{"compound": "Ru4RhAl5 intermetallic", "space_group": "P4/mmm, #123", "method": "LDA", "remark": "doubtful: it includes the strain energy of another functional's geometry", "formation energy [eV per atom]": -0.73}
{"compound": "MnRhNiAl intermetallic", "space_group": "F-43m, #216", "method": "TM", "remark": "doubtful: it includes the strain energy of another functional's geometry", "formation energy [eV per atom]": -0.53}
{"compound": "CuIrS2", "space_group": "P21/m", "method": "SevenNet-0 (machine-learned potential)", "formation energy [eV per atom]": -0.24}
{"compound": "TaNb2 intermetallic", "space_group": "Cmmm, #65", "method": "LDA", "remark": "doubtful: it includes the strain energy of another functional's geometry", "formation energy [eV per atom]": 0.03}
{"compound": "VPtGa intermetallic", "space_group": "I4mm, #107", "method": "r2SCAN+SOC", "formation energy [eV per atom]": -0.47}
{"compound": "Hf2Nb2SeS3Te4", "space_group": "P1, #1", "method": "r2SCAN+D3(BJ)", "formation energy [eV per atom]": -1.07}
{"compound": "Nb8Ir intermetallic", "space_group": "I4/mmm, #139", "method": "MACE-MPA-0 (machine-learned potential)", "formation energy [eV per atom]": -0.17}
{"compound": "Hg8S6TeSe", "space_group": "Cm", "method": "PET-MAD-S 1.6 (machine-learned potential)", "formation energy [eV per atom]": -0.21}
{"compound": "Zr3Mn2Au", "space_group": "P4/mmm", "method": "PBEsol", "formation energy [eV per atom]": -0.25}
{"compound": "NbMo3", "space_group": "Immm", "method": "MACE-MPA-0 (machine-learned potential)", "formation energy [eV per atom]": -0.08}
{"compound": "Li3MnPt4Sn4 intermetallic", "space_group": "P-43m, #215", "method": "PBEsol", "remark": "not the ground state", "formation energy [eV per atom]": -0.46}
{"compound": "VSn2TaTe2Se6", "space_group": "Pm, #6", "method": "PET-OMat-S (machine-learned potential)", "remark": "doubtful: it includes the strain energy of another functional's geometry", "formation energy [eV per atom]": -0.42}
{"compound": "YAgCuIn", "space_group": "F-43m", "method": "PET-OMat-S (machine-learned potential)", "formation energy [eV per atom]": -0.33}
{"compound": "CaGe2O5", "space_group": "Pbam, #55", "method": "SCAN", "remark": "doubtful: it includes the strain energy of another functional's geometry", "formation energy [eV per atom]": -2.33}
{"compound": "Cd3Mg2S4Se", "space_group": "Imm2, #44", "method": "r2SCAN+D3(BJ)", "remark": "doubtful: it includes the strain energy of another functional's geometry", "formation energy [eV per atom]": -1.11}
{"compound": "Ga4P3Bi", "space_group": "P-43m", "method": "PBEsol", "formation energy [eV per atom]": -0.19}
{"compound": "MgPt3O8 (magnesium platinum oxide)", "space_group": "R-3m, #166", "method": "PBEsol", "remark": "doubtful: it includes the strain energy of another functional's geometry", "formation energy [eV per atom]": -0.73}
{"compound": "W2Pt4Ni3 intermetallic", "space_group": "C2/m, #12", "method": "PET-OMat-S (machine-learned potential)", "formation energy [eV per atom]": -0.26}
{"compound": "Sc3Pd2Zn3 intermetallic", "space_group": "P-62m, #189", "method": "HSE06", "remark": "doubtful: it includes the strain energy of another functional's geometry", "formation energy [eV per atom]": -0.67}
{"compound": "Cu3Au-type TiIr3", "method": "LDA", "remark": "doubtful: it includes the strain energy of another functional's geometry", "formation energy [eV per atom]": -0.71}
{"compound": "ScBiS2 (scandium bismuth sulfide)", "space_group": "C2/c, #15", "method": "HSE06", "formation energy [eV per atom]": -1.39}
{"compound": "Cu4Ge (copper germanide)", "space_group": "P4/nbm, #125", "method": "SCAN", "remark": "doubtful: it includes the strain energy of another functional's geometry", "formation energy [eV per atom]": 0.12}
{"compound": "MnFeGe (manganese iron germanide)", "space_group": "Pnma, #62", "method": "MACE-MPA-0 (machine-learned potential)", "formation energy [eV per atom]": -0.13}
{"compound": "Np4O4IBr3", "space_group": "I4mm, #107", "method": "SevenNet-l3i5 (machine-learned potential)", "remark": "doubtful: it includes the strain energy of another functional's geometry", "formation energy [eV per atom]": -2.26}
{"compound": "CoCu2Al4 intermetallic", "space_group": "Cm, #8", "method": "MACE-MPA-0 (machine-learned potential)", "formation energy [eV per atom]": -0.23}
{"compound": "La5Se4S", "space_group": "I4/mmm, #139", "method": "r2SCAN+SOC", "formation energy [eV per atom]": -2.29}
{"compound": "NbMoCo4 intermetallic", "space_group": "P-3m1, #164", "method": "r2SCAN", "remark": "doubtful: it includes the strain energy of another functional's geometry", "formation energy [eV per atom]": 0.02}
{"compound": "CaLa2RhS2O4", "space_group": "P-1, #2", "method": "r2SCAN", "formation energy [eV per atom]": -2.42}
{"compound": "Ru7Co intermetallic", "space_group": "P-6m2, #187", "method": "MACE-MPA-0 (machine-learned potential)", "formation energy [eV per atom]": 0.05}
{"compound": "Pt2AuZn6 intermetallic", "space_group": "C2/m, #12", "method": "r2SCAN", "formation energy [eV per atom]": -0.37}
{"compound": "YMoN3 (yttrium molybdenum nitride)", "space_group": "Pmc2_1, #26", "method": "LDA", "remark": "doubtful: it includes the strain energy of another functional's geometry", "formation energy [eV per atom]": -1.24}
{"compound": "HfNi2Si2 (hafnium nickel silicide)", "space_group": "P4/nmm, #129", "method": "PBEsol", "formation energy [eV per atom]": -0.83}